Simulation summary

## tetragonal Y2Sb [I4/mmm]
r²SCAN+rVV10 results
average net Bader charge per Y atom: 1.11 e
average net Bader charge per Sb atom: -2.21 e

## orthorhombic TaMnB [Pmma]
r²SCAN results
average net Bader charge per Ta atom: 1.33 e
average net Bader charge per Mn atom: -0.11 e
average net Bader charge per B atom: -1.22 e

## TaPtGa [F-43m]
r²SCAN results
average net Bader charge per Ta atom: 1.63 e
average net Bader charge per Pt atom: -1.94 e
average net Bader charge per Ga atom: 0.31 e

## La2Au4SnSb [P-3m1]
r²SCAN results
average net Bader charge per La atom: 1.69 e
average net Bader charge per Au atom: -0.84 e
average net Bader charge per Sn atom: 0.14 e
average net Bader charge per Sb atom: -0.15 e

## cubic Fe15Si [Pm-3m]
r²SCAN results
average net Bader charge per Fe atom: 0.03 e
average net Bader charge per Si atom: -0.38 e

## hexagonal SrAg6Al4 [P-6m2]
r²SCAN results
average net Bader charge per Sr atom: 1.39 e
average net Bader charge per Ag atom: -0.85 e
average net Bader charge per Al atom: 0.93 e

## monoclinic Ti6MoAl3 [P21/m]
r²SCAN results
average net Bader charge per Ti atom: 0.80 e
average net Bader charge per Mo atom: -1.77 e
average net Bader charge per Al atom: -1.02 e

## Rb2Cd3ScF12 [R-3m]
r²SCAN results
average net Bader charge per Rb atom: 0.95 e
average net Bader charge per Cd atom: 1.57 e
average net Bader charge per Sc atom: 2.25 e
average net Bader charge per F atom: -0.74 e